PBE run on In8N5P3 (#156), (0001) in-plane biaxial strain of +3%, no out-of-plane cell relaxation finished: mean distance to the closest neighbouring atom = 2.307 angstrom, shortest In nearest-neighbour distance = 2.196 angstrom, first-shell In bond distance (max.) = 2.595 angstrom
LDA run on SnPtS4, two-dimensional (2D) nanosheet, uniaxially strained by +1% along a shortest lattice vector finished: CBM effective mass = 0.49 mₑ
PBE run on Cu2PbGeSe4 (#82), -3% (001) biaxial strain finished: mean atomic volume = 25.6 Å³ per atom
r²SCAN run on TaVNbCN2 (#38), -1.5% (010) biaxial strain finished: mean atomic volume = 10.7 Å³ per atom
LDA run on SnGeSeTe, two-dimensional (2D) nanosheet, uniaxial ΔL/L0 = +1.6% along the in-plane direction orthogonal to a shortest lattice vector finished: in-plane transverse strain = -0.785 %
r2SCAN+rVV10 run on Mg14AlSb (P-6m2) finished: calculated band gap = 0.00 eV
PET-OMat-S (machine-learned potential) run on trirutile zinc tantalate, under uniaxial strain of -0.8% in the [110] direction finished: strain energy per atom = 0.707 meV atom⁻¹, σ (uniaxial, tension positive) = -2.411 GPa
PBE run on CuCl2, sheet finished: work function = 6.47 eV
PBEsol+D3(BJ) run on InGa3SeS3 (#156), -3% [0001] uniaxial strain, lateral dimensions fixed finished: strain energy per atom = 4.596 meV atom⁻¹, σ (uniaxial, tension positive) = -2.195 GPa
PBE run on lanthanum silver oxysulfide (LaAgOS) (#156), +1.6% (0001) biaxial strain (remark: without LO-TO splitting) finished: ω_max(Γ) = 255 cm⁻¹
mBJ run on GeSi2N4 (#9), (001) in-plane biaxial strain of -2.25%, no out-of-plane cell relaxation (remark: doubtful) finished: reciprocal of the direction-averaged inverse hole effective mass = 1.429 mₑ
MACE-MPA-0 (machine-learned potential) run on CaSm (#166) finished: c44 = 11.71 GPa, νH = 0.238, vL (polycrystal) = 3.032 km/s, polycrystalline transverse sound velocity = 1.778 km/s, Debye characteristic temperature from elastic data = 176.8 K